First-principles data

With r2SCAN+rVV10, we obtain for Na3IrCl7 (Cm, No. 8) a magnetic moment of 0.1 μ_B/atom. Calculations on Ca4BiSbI2 (P2/m, No. 10) with r2SCAN+rVV10 yield a Sb 5p PDOS per atom integrated over occupied states of 5.0, a DOS-weighted average of E − E_VBM over occupied Sb 5p states of -1.16 eV, an I 5p PDOS per atom integrated over occupied states of 5.7 and a DOS-weighted average of E − E_VBM over occupied I 5p states of -4.22 eV.